surface reaction CH3OH* → CH2OH* + H* over Mo(321) in the presence of 1.8 adsorbed acac groups per nm², 1.67 nm² cell, acac: acetylacetonate by RPBE//rev-vdW-DF2 (remark: the layer has a lower arrangement that the search missed; any barrier to entering the layer is left out) => apparent activation energy relative to the gas-phase reactant 0.50 eV
the reaction chd* → cyclo[CH2CHCHCHCHCH]* + H* on Ru(0001) precovered with 1.3 dmpd per nm², 1.59 nm² cell, chd: 1,3-cyclohexadiene, dmpd: 2,4-dimethylpentadienyl by r2SCAN+rVV10//rev-vdW-DF2 (remark: the same calculation in rev-vdW-DF2 missed its lab check on clean surfaces' barriers; any barrier to entering the layer is left out) => apparent activation energy relative to the gas-phase reactant -2.29 eV
reaction Ir(EtCp)(chd)* → Ir(cyclo[C(CHCH3)CHCHCHCH])(chd)* + H* on Ir(211) precovered with 5.5 H per nm², 1.82 nm² cell, chd: 1,3-cyclohexadiene by RPBE//rev-vdW-DF2 => apparent activation energy relative to the gas-phase reactant 0.58 eV